Simulation summary

Compound & System & Theory & Remark & Lowest harmonic normal-mode frequency within the band [1/cm] & Harmonic frequency ω of the band's highest-frequency mode [1/cm] \\
\hline
hydroxylated (101) face of α-cristobalite SiO$_{2}$ with 4.9 OH nm⁻² present as single silanols & band of the rock of CH3 bonded to O (2 modes per cell) at the reacting site after the step O-HfCl3* + MeOH → O-HfCl2(OMe)* + HCl (earlier: HfCl4 binds at O-H and loses Cl as HCl), 1.6 nm² cell & r²SCAN+rVV10 & such values missed their lab check in r2SCAN+rVV10; the product may have lower forms & 1172 & 1182 \\